Computed values

r²SCAN run on monoclinic ordered Si0.25Ge0.75O2 (P2/m) finished: mean distance d_avg of the 6 nearest atoms from the Si site = 1.805 angstrom